compound, space group, functional, remark, energy relative to the P-6m2 order [meV/atom]
WMo2N3, P-3m1, PBE, doubtful: it includes the strain energy of another functional's geometry, -2.091